Computed values

The reaction O-[C3H9Si]* + MoO2Cl2 → O-MoO2Cl* + [C3H9Si]Cl at a full inhibitor layer of (dimethylamino)trimethylsilane (bound by SiMe3(NMe2) + H* → SiC3H9* + C2H7N; 2.8 per nm²), less one molecule per cell, on amorphous SiO2 with 4.1 OH/nm² (1.45 nm² supercell) was studied in r2SCAN+rVV10 (remark: not checked against measurements; one patch of a glass that a learned potential made; the slab has a lower form), where its transition-state energy (relative to the separated reactants) equals 0.92 eV, its activation barrier (from the adsorbed state) equals 1.43 eV, its reaction energy (from the separated reactants to the adsorbed products) equals -0.42 eV and its reaction energy (from the separated reactants to the separated products) equals 0.21 eV.

Within DFT (r2SCAN), substitutional C (C_Si) in the off-centre configuration in tetragonal pentatungsten trisilicide (space group I4/mcm) (the 8h Si site) is found to have a relaxation volume (192-site supercell) of -4.8 Å³, a distance from the defect atom to the nearest W atom of 2.29 Å, a displacement of the C defect atom from the center of its site of 0.66 Å and a Bader charge of the C defect atom of -1.39 e.

Within BEEF-vdW on rescaled rev-vdW-DF2 geometries, a single Pt_Si defect 0.5 Å beneath the Si-terminated t-MoSi2(112) surface (remark: the same calculation in rev-vdW-DF2 missed its lab check on pure metals) is found to have a substitution energy (Pt taken from solid Pt, Si returned to solid Si) of -0.31 eV and a segregation energy (from the like site 4.4 Å deep, negative if this site is favored) of -2.56 eV.

an excess Rh atom in non-crystalline InGaZnO4 (EF = Eg/2 above the VBM) was studied in DD-PBE0 on r2SCAN geometries (remark: not checked against measurements; a learned potential made the glass), where its most stable charge state equals 3 e.

[Pt(H2O)4]²⁺ + C2H8N2 = [Pt(C2H8N2)(H2O)2]²⁺ + 2 H2O (aqueous) (ligand, in any protonation state: ethylenediamine) was studied in r2SCAN-D4/SMD//B3LYP-D4 with 12 explicit outer waters (remark: the same calculation in ωB97M-V/SMD missed its lab check; the method's mean absolute error on like measurements is 1.9 log units; a structure keeps a stray imaginary mode), where its log10 of the binding constant at 25 °C equals 27.7.

Within rev-vdW-DF2, the band of the symmetric Ge-H stretch of GeH3 bonded to Si (one mode per cell) at the reacting site after the step Ge2H6(g) → GeH3* + GeH3* (at neighbouring atoms of two dimers in one row (bare Si and bare Ge)) on otherwise H-covered Si(001)-2×1 (2.4 nm² cell) (remark: not checked against measurements; the product may have lower forms) is found to have an infrared intensity (per cell, field normal to the surface) of 28 km/mol.

Within DFT-PBEsol, Rh self-diffusion along the coincidence interface of Rh(111) with bcc Ta(110) (matched at 6:5 surface cells, rotated by 19.5°, Ta strained by -0.4% and -2.4%) (remark: the same calculation in r2SCAN missed its lab check; an idealized interface; metastable, as the host can rebuild around the defect; the defect probably lies lower away from the interface) is found to have an activation energy in the easiest direction minus the bulk's of -0.58 eV.

Within hybrid DFT (HSE06), orthorhombic Ca-Pd-Al compound CaPdAl (space group Pbcm) (r2SCAN-relaxed structure, c < a < b) is found to have a ballistic conductance per area (across the (111) plane) of 0.338 ×10¹⁵ S/m².

Within r2SCAN with semicore states, an O atom (bonded to 3 In and 1 Ga at 1.84 to 2.61 Å) in InGaZnO4 in a low-density amorphous state at 5.53 g/cm³ (defect-free quenched configuration #5) (remark: such values missed their lab check; a learned potential made the glass) is found to have a quadrupole coupling C_Q of ¹⁷O of 3.58 MHz.

gaseous In(CH2Ph)Cl2 (name: (benzyl)dichloroindium) was studied in ωB97X-D3(BJ), where its Hirshfeld charge on the In atom equals 0.61 e, its Hirshfeld charge on the benzyl ligand equals -0.06 e and its Hirshfeld charge on each Cl atom equals -0.28 e.

Within DFT (r2SCAN), Cu at the Ru(0001)/Ta-terminated WC-type TaN(0001) coincidence interface (solute coverage 1 atom per 1.01 nm², 16:13 coincidence cell, 13.9° rotation, TaN strained 2.2% and 2.2%) (remark: this method missed its lab check; an idealized interface, with no sites tried inside the TaN; the host has moments that may be an artifact; the conductor would break within itself first) is found to have a Rice-Wang change in the work of separation per solute atom (negative if embrittling) (solute on the TaN fracture surface) of -0.41 eV and a change in the work of separation per area (solute on the TaN fracture surface) of -0.06 J/m².

Within PBEsol ΔSCF on r2SCAN+rVV10 geometries, a C atom (bonded to 2 F, and to O of the surface) of intact adsorbed CF2 on hydroxylated α-Al2O3(0001), with 15.3 bridging OH per nm² (coverage 0.73 per nm²) (remark: not checked against measurements) is found to have a core-level C 1s binding-energy shift (relative to C bonded to 2 F in gaseous CF2) of -5.03 eV.

Within transition-state theory on r2SCAN+rVV10, MoCl5 adsorbed on a full inhibitor layer of methanesulfonic acid (bound by MeSO3H + NH2* → CH3SO3* + NH3; 3.4 per nm²) on amorphous Si3N4 with 4.3 NH2 and 4.3 NH per 100 Å² of surface (1.16 nm² supercell) (remark: not checked against measurements; one patch of a glass that a learned potential made; the slab has a lower form; with estimated vibrations) is found to have a log10 of the rate constant of molecular desorption in s⁻¹ (250 °C) of 11.6.

Sb on W's site in 2H-WSe2 (space group P63/mmc) was studied in DD-RSH-CAM (remark: a charge may not be stable; this method missed its lab check), where its transition level above valence band (-1/-2) equals 1.42 eV and its transition level below conduction band (-1/-2) equals 0.09 eV.

the Si-O hydrolysis step in acidic wet etching of SiO2 (modeled by the Si(OSiH3)2Cl-OSiH3 cluster) with aqueous H3O⁺ (1 M etchant, 3 more waters treated explicitly, associative channel, distinct from the lowest-lying path found) was studied in PBE0-D3(BJ)/SMD//B3LYP-D4 (remark: this method missed its lab check; a structure keeps a stray imaginary mode; probably too high, as the hydronium must stay beside the bond), where its Gibbs energy barrier at 25 °C (largest rise from the reactants or any minimum reached first) equals 124.1 kJ/mol.

An O atom (bonded to 2 H, and to Mg of the surface; donating an H bond to O) of intact adsorbed H2O on bare MgO (100) substrate (surface coverage 0.71 nm⁻²) was studied in HSE06 ΔSCF on r2SCAN+rVV10 geometries (remark: not checked against measurements), where its core-level O 1s binding-energy shift (relative to O bonded to 2 H in gaseous H2O) equals -2.01 eV.